Simulation summary

baddeleyite-type hafnium oxide, Ni interstitial (Ni_i), total magnetic moment 1 μB for q = +1 and 0 μB for q = 0; r2SCAN meta-GGA (remark: a lower electronic state was found; the host also self-traps holes; such energies were too low in their lab check); vertical emission energy if radiative (hole capture at charge 0) 1.71 eV
N-doped Si3Ge (P-4m2, 0.521% of Si sites substituted, 1.9×10²⁰ cm⁻³), ordered-alloy host, neutral dopant superlattice, 4 Si nearest neighbors, lattice fixed at the undoped r2SCAN value, C_s site, without SOC; r2SCAN meta-GGA (remark: not checked against measurements); magnetic moment per dopant 1 μB; magnetic moment on N 0.05 μB; magnetic moment on N's neighbors 0.23 μB
polar orthorhombic (Pca21) HfO2 with Al on 6.25% of the cation sites, Gd on 6.25% of the cation sites and compensating vacancies on 3.12% of the O sites, stress-free, one quasi-random Hf28Al2Gd2O62 cell; HSE06 hybrid DFT (remark: the polar phase is strongly distorted; the cell is held, and may deform if free); mean static permittivity (at fixed strain) 26.3; static permittivity along the long axis a (at fixed strain) 18.9; static permittivity along b (at fixed strain) 28.2; static permittivity along the polar axis c (at fixed strain) 31.9
clean Si0.5Ge0.5(100)-p(2×2) with buckled dimers, etch step (*Ge)2(*SiCl)GeCl → (*Ge)2GeCl2 + *Si (Cl moving from its neighbour; once the site has reacted with 1 Cl2), computational cell spanning 1.22 nm² in the surface plane; r2SCAN+rVV10 (remark: not checked against measurements; one random arrangement of the alloy; other bonds change too; the product isn't quite the equation's); reaction energy 0.34 eV
monoclinic zirconia (#14), Nb-Y pair (Nb_Zr–Y_Zr), charge +1, spin 1/2, about C1 symmetry, nucleus: Nb with 7 O at 1.89 to 2.28 Å, part of the defect, 3.69 Å from the atom with the most spin; DD-PBE0 on HSE06 geometries; net spin on the atom (in its Voronoi cell) -0.002 electrons
zircon-type ZrSiO4, Al at the Si position (Al_Si), charge 0, spin 1/2, about Cs symmetry, nucleus: Zr with 8 O at 2.07 to 2.30 Å, 2.22 Å from the atom with the most spin; r2SCAN on HSE06 geometries (remark: a lower, rearranged state exists; the isotropic part lacks core polarization; in a test radical the isotropic part was over 25% off the all-electron value); axial ⁹¹Zr hyperfine coupling b (A∥ = a + 2b) 0.53 MHz
first-order saddle point on the gas-phase protolysis pathway from GaF2I + HI to GaFI2 + HF, on the singlet potential energy surface; ωB97X-D3(BJ); H-F distance (forming bond) 1.44 Å; H-F Mayer bond order (forming bond) 0.19
gas-phase dissociative electron attachment e⁻ + TaO(OH)(OtBu)2 → Ta(OH)(OtBu)2⁻ + O; r2SCAN-D4//ωB97X-D3(BJ) (remark: not checked against measurements); thermochemical threshold energy at 0 K 8.42 eV
bare Pd(111), C atom (bonded to 3 H and C; one of 2 alike) of intact adsorbed acetylacetone (enol), coverage 0.95 per nm²; RPBE ΔSCF on r2SCAN+rVV10 geometries (remark: not checked against measurements); core-level C 1s binding-energy shift (relative to C bonded to 3 H and C in gaseous Hacac, a mean over 2 such atoms, after adding the adsorbate-free surface's work function) -1.57 eV
neutral In–N bond hydrolysis in InF2(H2O)–NHIn(OH)2(H2O) (InN cluster model) in water, hydrolyzed in pure water, 3 more waters included explicitly; B3LYP-D4/C-PCM (remark: this method missed its lab check; the metal has fewer neighbors than in many solids, so may react far more easily than its film; the metal may hold too few waters; ωB97M-V's barriers on metals are below measured ones; forms with a further bridge, which can be much lower, were left out); Gibbs energy rise at 25 °C (between the two points that set ωB97M-V's barrier) 66.9 kJ/mol
initially bare Mo(211), after adsorbing 1.0 Br per nm², 0.97 nm² cell; r2SCAN+rVV10 (remark: r2SCAN+rVV10's magnetism here may be an artefact); mean Bader charge before the modification (surface Mo bonded to 1 Br of the added atoms) -0.16 e; mean Bader charge after the modification (surface Mo bonded to 1 Br of the added atoms) 0.10 e; mean length of the intact back bonds to Mo before the modification (surface Mo bonded to 1 Br of the added atoms) 2.644 Å; mean length of the intact back bonds to Mo after the modification (surface Mo bonded to 1 Br of the added atoms) 2.673 Å
amorphous In-Ga-O with In:Ga = 2:1, O atom (bonded to 2 In and 1 Ga; 3.93 Å from the defect) at interstitial H (charge +1; as a hydroxyl; nearest metals In at 2.4 Å, In at 2.4 Å, In at 3.0 Å, Ga at 3.1 Å and Ga at 3.1 Å); HSE06 on r2SCAN geometries (remark: such values missed their lab check; a learned potential made the glass); quadrupole coupling C_Q of ¹⁷O 3.37 MHz
W on Hf's site near the interface of monoclinic HfO2(001) on amorphous SiO2, depth 1.1 Å into m-HfO2 measured from interface 2, 7 O neighbours; TASK (remark: one site in one model; includes a wider rearrangement of the stack; the same calculation in HSE06 missed its lab check); effective correlation energy U (charge -1) 1.13 eV; effective correlation energy U (charge -2) -0.20 eV
homogeneous gas reaction in which RuH(O)F3 and BH3 swap ligands to yield RuH2(O)F2 and BH2F; CCSD(T)//ωB97X-D3(BJ) (remark: not checked against measurements; a species has a lower, rearranged form; its basis overbinds saddles with such heavy atoms, so the barrier is probably too low); activation enthalpy at 298 K (from separated reactants, singlet path) -13.3 kJ/mol
O elimination from adsorbed PtO(cod), giving Pt(cod)* and O*, on Pt(111), cod: 1,5-cyclooctadiene; optB88-vdW//rev-vdW-DF2 (remark: this method puts whole depositions too far uphill); reaction energy (each species adsorbed separately) -0.49 eV
unsupported MgO(100) film (NaCl structure, Fm-3m, 7 cation layers), 3x3 cell, bare film, Zn-doped at 1 Mg sites, cell area 79 Å², dopants in the central layers; r2SCAN+rVV10 (remark: not checked against measurements); mean effective coordination number of Zn 6.0; mean bond length of Zn 2.122 Å; mean Bader charge of Zn 1.28 e; mean change in the bond vectors far from the dopants 0.00 Å
gas-phase protolysis NbCp(CO)4 + HCOOH → Nb(HCOO)(CO)4 + CpH; ωB97X-D3(BJ); H-C distance (new bond in the second product) 1.11 Å; H-C Mayer bond order (new bond in the second product) 0.92
Rh(cyclo[CH2CHCHCHCHCH])(EtCp) adsorbed on Rh(100); rev-vdW-DF2 (remark: an adsorbate's ring lies on the surface, and has nearly left its metal; some starts fell apart, so it may be short-lived); shortest bond from adsorbate Rh to surface Rh 2.55 Å; shortest bond from adsorbate C to surface Rh 2.09 Å; longest C-C bond length within the adsorbate 1.53 Å; longest Rh-C bond length within the adsorbate 2.50 Å; longest Rh-H bond length within the adsorbate 1.98 Å; longest C-H bond length within the adsorbate 1.18 Å
rock-salt magnesium oxide, Ti-vacancy pair (Ti_Mg–V_O), charge 0, spin 1, about C4v symmetry, nucleus: O with 6 Mg at 2.09 to 2.12 Å, 3.59 Å from the atom with the most spin, mean of 4 alike; r2SCAN on HSE06 geometries (remark: in a test radical the isotropic part was over 25% off the all-electron value); isotropic ¹⁷O hyperfine coupling a -3.75 MHz; axial ¹⁷O hyperfine coupling b (A∥ = a + 2b) -0.85 MHz
cubic BN (F-43m) with C on 6.25% of the N sites (5.3×10²¹ cm⁻³), periodic array of neutral dopants, at the undoped r2SCAN lattice, site symmetry -43m; r2SCAN meta-GGA (remark: not checked against measurements); mean nearest-neighbor distance of C 1.573 Å; displacement of C from the lattice site 0.00 Å; mean nearest-neighbor distance of the replaced atom in the undoped host 1.563 Å
tetragonal strontium titanate (#140), Ru at the Ti position (Ru_Ti), charge -1, spin 1/2, about C4h symmetry, nucleus: Ru with 6 O at 1.99 to 2.03 Å, part of the defect and with the most spin; HSE06 hybrid DFT (remark: transition-metal guests' couplings missed their lab check; some of the distortion may be the host's own; the orbital term is left out, and may be large); principal ¹⁰¹Ru hyperfine value (smallest in size) 44.0 MHz; principal ¹⁰¹Ru hyperfine value (middle in size) 44.0 MHz; principal ¹⁰¹Ru hyperfine value (largest in size) 152 MHz; core-polarization part of the isotropic ¹⁰¹Ru hyperfine coupling 21.4 MHz
aqueous Si-H bond oxidation of Si(OH)3-H by H2O2 (with HF), 1 mol dm⁻³ preassociated etchant, 3 further water molecules treated explicitly, oxidation in more than one elementary step; PBE0-D3(BJ)/SMD//B3LYP-D4 (remark: this method missed its lab check; the change with temperature is unreliable); log10 of the Eyring rate per bond in s⁻¹ (80 °C, 1 mol/L of preassociated etchant) -3.0
an extra Co atom in phosphosilicate glass with one P to eight Si, charge -1, mean over cells' lowest sites; r2SCAN meta-GGA (remark: this method missed its lab check; the glass is a bond-switching model); distance from Co to its nearest atom 1.86 Å
reaction [CeF5(H2O)2]⁻(aq) ⇌ [CeF5(OH)]²⁻(aq) + H2O + H⁺(aq); ωB97M-V/SMD//B3LYP-D4 with no outer waters and a literature proton hydration energy (remark: this method missed its lab check; the method's mean absolute error on like measurements is 4.1 log units); pKa at 25 °C 7.6; standard Gibbs energy of reaction at 25 °C 43.4 kJ/mol
Ru(dmbd)(CO)3* → Ru(CH3C(CH)C(CH2)CH3)(CO)3* + H* on Ru(0001) with 3.8 CO nm⁻² preadsorbed, 1.59 nm² cell, dmbd: 2,3-dimethylbutadiene; harmonic transition-state theory on RPBE//rev-vdW-DF2 (remark: may be too fast, as any rise to the separated fragments isn't counted); log10 of the reaction probability per collision from the gas (300 °C, if the layer doesn't block it) -8.8
α-Al2O3 (R-3c), Pd on Al's site, charge -2, spin 1/2, about C1 symmetry, nucleus: O with 3 Al at 1.75 to 1.87 Å and 1 Pd at 2.13 Å, 2.13 Å from the atom with the most spin; DD-PBE0 on HSE06 geometries; isotropic ¹⁷O hyperfine coupling a -7.63 MHz; axial ¹⁷O hyperfine coupling b (A∥ = a + 2b) -3.14 MHz; quadrupole coupling eQVzz/h of ¹⁷O 2.26 MHz; net spin on the atom (in its Voronoi cell) 0.013 electrons
Mo/o-Hf0.5Zr0.5O2/Mo stack in short circuit ((001)-oriented Pca2_1 film, (110)-oriented metal), 8 cation planes thick, ordered alloy, bcc Mo strained to fit the film, abrupt single-domain model, polarization counted from cubic fluorite, with Sr in place of all the outermost cations and 1 O removed for each outermost cation at its top interface; TASK on r2SCAN+rVV10 geometries (remark: not checked against measurements; such voltages were far off in lab checks, mostly with the wrong sign); built-in voltage (top electron barrier minus bottom, at zero displacement field) 0.66 V
the gas-phase ion-pair formation e⁻ + GeCl(NMe2)2 → GeCl(NMe2)⁻ + NMe2⁺ (rearranged) + e⁻; B2GP-PLYP-D3(BJ)//ωB97X-D3(BJ) (remark: not checked against measurements); thermochemical threshold energy at 0 K 6.19 eV
CuBr(110), reaction Cu* + Br* + 2 NH3(g) → Cu vacancy + CuBr(NH3)2(g) at a top Cu atom (originally bonded to 3 Br), 1.78 nm² cell; rev-vdW-DF2//r2SCAN+rVV10 (remark: not checked against measurements; the whole slab distorted, so it may not be the real surface); overall reaction energy per atom removed 0.40 eV
the aqueous oxidation of the Si-H bond of SiH-H on an edge of a ten-atom cage cut from silicon and capped with H, as on a (100) face (a cluster model of silicon) by H2SO5, 3 further explicit waters, etchant at 1 mol/L, its parts already together, one-step oxidation; PBE0-D3(BJ)/SMD//B3LYP-D4 (remark: this method missed its lab check; B3LYP-D4 and ωB97M-V disagree, so the saddle may be misplaced); Gibbs energy barrier at 25 °C (largest rise from the reactants or any minimum reached first) 105.9 kJ/mol; log10 of the Eyring rate per bond in s⁻¹ (25 °C, 1 mol/L of preassociated etchant) -5.8
c-boron nitride, Mg-Si pair (Mg_B–Si_B), charge +1, spin 1/2, about Cs symmetry, nucleus: Si with 4 N at 1.65 to 1.69 Å, part of the defect, 4.29 Å from the atom with the most spin; DD-PBE0 on HSE06 geometries (remark: the isotropic part lacks core polarization); isotropic ²⁹Si hyperfine coupling a 1.21 MHz; axial ²⁹Si hyperfine coupling b (A∥ = a + 2b) -0.43 MHz
a single Co adatom on Ti(0001) under 1.5% of biaxial tension; transition-state theory on r2SCAN+rVV10 with PBEsol's prefactor (remark: not checked against measurements; the adatom is metastable, as it's lower once it enters or rearranges the surface; functionals disagree on its spin); rate per path of hopping in the easiest direction (25 °C) 2.6e+10 s⁻¹; rate per path of hopping in the easiest direction (100 °C) 6.8e+10 s⁻¹